4H-SiC, Rh$_{\mathrm{i}}$, net magnetization 1 μB (q = +2), 2 μB (q = +1)
functional: r²SCAN + one-dimensional multiphonon theory with HSE06 coupling
remark: the spin is unsure; the carrier changes its orbital on the way; from an extrapolated curve; such values missed their lab check badly, and real capture can be far faster
hole capture cross-section σ$_{p}$ at 300 K via direct multiphonon emission, defect charge q = +1 before capture: 1.5e-18 cm²

InGaZnO$_{4}$ [P2/m], V$_{\mathrm{O}}$–Al$_{\mathrm{Zn}}$, cation-ordered structure, O site coordinated by 3 In + 1 Zn, average distance 2.12 Å, total magnetic moment 1 μB for q = +2 and 0 μB for q = +1, metastable configuration for q = +1
functional: HISS + one-dimensional multiphonon theory with HSE06 coupling
remark: one charge is never the lowest (negative U); the pair isn't bound at some charges; near or past the s-wave limit, so it only shows fast capture; such values missed their lab check badly, and real capture can be far faster
direct nonradiative multiphonon electron capture cross section at T = 300 K, initial charge state +2: 9.3e-12 cm²

beta-Si$_{3}$N$_{4}$, S$_{\mathrm{N}}$, 3-fold Si-coordinated N site, mean distance 1.74 Å, total magnetic moment 0 μB for q = -1 and 1 μB for q = -2, metastable configuration for q = -1
functional: HSE06 + one-dimensional multiphonon theory
remark: it has rearranged away from the named sites; one charge is never the lowest (negative U); from an extrapolated curve; such values missed their lab check badly, and real capture can be far faster
direct nonradiative multiphonon electron capture cross section at T = 300 K, initial charge state -1: 2.5e-17 cm²
direct nonradiative multiphonon electron capture cross section at T = 150 K, initial charge state -1: 3.7e-18 cm²
direct nonradiative multiphonon electron capture cross section at T = 450 K, initial charge state -1: 5.6e-17 cm²
C$_{n}$ (300 K, direct multiphonon capture, defect charge q = -1 before capture): 3.4e-10 cm³/s
thermal activation energy of σ$_{n}$ near 300 K, electron capture at q = -1: 0.06 eV

monoclinic HfO$_{2}$, Hg$_{\mathrm{Hf}}$, net spin moment: 1 μB for charge -3, 0 μB for charge -4, metastable defect configuration for charge -3
functional: r²SCAN + one-dimensional multiphonon theory with HSE06 coupling
remark: one charge is never the lowest (negative U); it has rearranged away from the named sites; the host also self-traps holes; other routes probably dominate; such values missed their lab check badly, and real capture can be far faster
hole capture cross-section σ$_{p}$ at 300 K via direct multiphonon emission, defect charge q = -4 before capture: 1.2e-22 cm²